Simulation summary

Crystal & Symmetry & System & Method & Calculated band gap [eV] \\
\hline
IrPTe & P21/c & - & N12-SX & 1.51 \\
As$_{5}$P$_{3}$ & P1, No. 1 & - & HSE06+D3(BJ) & 0.34 \\
(1 0 0) HgZn$_{2}$Te$_{3}$ surface & I-4m2, No. 119 & t$_{film}$ = 8.8 Å & GLLB-SC & 2.01 \\
(0 1 0) Cs$_{2}$AuCdO surface & P2$_{1}$/m, No. 11 & t$_{film}$ = 9.7 Å & PBEsol & 0.42 \\